With r2SCAN-L, we obtain for LiSr2NSe [P4/mmm] a hole mass (harmonic mean over directions) of 0.839 m_e.
Calculations on Mg₃Ta₂O₈ (magnesium tantalum oxide) [R-3m] with GGA-PBEsol yield a bulk modulus of 118 GPa.
With PET-OMAD-S (machine-learned potential), we obtain for CuIn₂AsTe₂ [I-4m2] a lowest optical phonon at the zone centre (negative if imaginary) of 41.82 cm⁻¹.
With GGA-PBEsol, we obtain for B₃AlN₄ [Cm] a volume of 7.3 Å³/atom.
Calculations on LaNiSi₂ (lanthanum nickel silicide) [R-3m] (cell parameters taken from SrNiSi₂) with optB86b-vdW yield a density of states within about 0.2 eV of the Fermi level of 0.411 states/eV per atom and a mean Fermi velocity of 5.411 10⁵ m/s.
With r2SCAN+rVV10, we obtain for GaSc3SeTe5 [Pm] a mean distance from the Sc site to its 6 nearest neighbours of 2.880 Å.
With r²SCAN, we obtain for TiIrPdCu [F-43m] a formation energy of -0.53 eV/atom.
With PBEsol+D3, we obtain for K₂PbSe₂O₈ [R-3m] (-2.4% (11-20) biaxial strain) an energy relative to the unstrained cell of 4.628 meV/atom and a mean in-plane stress, positive in tension of -2.109 GPa.
With SCAN+rVV10, we obtain for the La-Pd-Sn compound LaPd₂Sn [R-3m] a volume of 22.1 Å³/atom.
With rVV10, we obtain for Hf₂Zr₂S₃Se₅ [P3m1] (-1.5% (0001) biaxial strain) a lowest optical phonon at the zone centre (negative if imaginary) of 15.76 cm⁻¹.
With AM05, we obtain for A15 V₃Sb a formation energy of -0.24 eV/atom.
Calculations on AcBr2I [Cmcm] with r²SCAN yield a static dielectric constant of 10.1.
With GGA-PBEsol, we obtain for the Ir-Rh-Zn-Al compound IrRhZnAl [F-43m] (remark: without LO-TO splitting) a highest zone-center phonon frequency of 313 cm-1.
Calculations on ordered Ta₀.₅Nb₀.₅P [Pmm2] (+1.5% (010) biaxial strain) with HSE yield a calculated band gap of 0.00 eV.
Calculations on LiCuInAlS4 [I-4] with r²SCAN yield a hole mass (harmonic mean over directions) of 1.228 m_e and a highest zone-centre vibration of the computed cell of 423.9 cm⁻¹.
Calculations on SrCd2AgZn [Fmm2] with r²SCAN yield a density of states within about 0.4 eV of the Fermi level of 0.496 states/eV per atom and a highest zone-centre vibration of the computed cell of 179.4 cm⁻¹.